NbRuNiAl(110) in F-43m, #216, t_film = 4.3 Å | BLYP | DOS within ~0.2 eV of EF 1.141 states/eV per atom
TiRh5Zn2 in I4/mmm, #139 | r2SCAN meta-GGA | DOS within ~0.4 eV of EF 0.592 states/eV per atom
ordered Cd0.2Zn0.8S0.4Se0.6 in R3m, #160 | HISS | calculated Eg 2.7 eV
Co3PtAl4 in R3, #146 | DFT-LDA | DOS within ~0.4 eV of EF 0.829 states/eV per atom | highest spin moment of any atom 0.000 μ_B
Hf3TiSe8 in P-3m1 | r2SCAN+D3(BJ) | length of lattice vector a 3.706 Å | lattice parameter c 24.62 Å
SrRh2Ga2(100) in P4/nmm, #129, t_film = 6.5 Å | optB88-vdW | E_vac − EF 3.9 eV
Sn2SiGe3Se12 in P1, #1 | PET-MAD-S 1.6+D3(BJ) (machine-learned potential) | ΔHf -0.3 eV atom⁻¹
SrCuBi in R3m, #160 | r2SCAN+SOC (remark: doubtful: it includes the strain energy of another functional's geometry) | ΔHf -0.5 eV atom⁻¹